First-principles data

DFT (r2SCAN) gives monoclinic Ag₂MnCr₂Se₆ [C2/m] a volume of 21.5 Å³ per atom.